Computed values

Crystal  Symmetry  Case  Theory  Result
VNi₅  C2/m  +1.5% uniaxial strain along [001], other dimensions held  PET-OMat-S (machine-learned potential)  energy relative to the unstrained cell 2.524 meV/atom; uniaxial stress, positive in tension 4.801 GPa
RbO  Immm  on the lattice of CsO  HSE06@PBE  calculated band gap 3.2 eV
epsilon-indium(II) selenide  P6̄m2  -3% uniaxial strain along [0001]  rev-vdW-DF2  lowest optical phonon at the zone centre (negative if imaginary) 21.05 cm⁻¹
MgIn2S4  I-42m  -  DFT-PBEsol  elastic constant C33 39.18 GPa; elastic constant C44 21.54 GPa; Poisson's ratio (Hill average) 0.284
NbRhSb  F-43m  -  DFT-PBEsol  volume 19 Å³ per atom
GeSi₃  P4̄m2  -1.5% biaxial strain in the (001) plane  DFT-PBEsol  energy relative to the unstrained cell 4.857 meV/atom; mean in-plane stress, positive in tension -2.526 GPa
Rb₃Cd₂Cl₇  I4/mmm  -  DFT-r2SCAN  mean electron mass 0.45 electron masses
Cu₂CaGeS₄  I4̄2m  -  DFT-HSE06  calculated smallest direct gap 2.574 eV